Calculated properties

Within optB88-vdW//rev-vdW-DF2, N2 on Ru(0001) with 1.3 cod nm⁻² preadsorbed (1.59 nm² cell, cod: 1,5-cyclooctadiene) (remark: the same calculation in rev-vdW-DF2 missed its lab check on clean surfaces) is found to have a surface binding energy of the adsorbate, Eb (negative if bound) of -0.77 eV.

SiMe3Cl adsorbed on β-Si3N4(0001) with 6.0 Cl and 6.0 NH per nm² (molecularly adsorbed at 0.67 per nm²) was studied in HSE06-D3//r2SCAN+rVV10 (remark: not checked against measurements), where its adsorption energy, negative when adsorption is favourable equals -0.40 eV.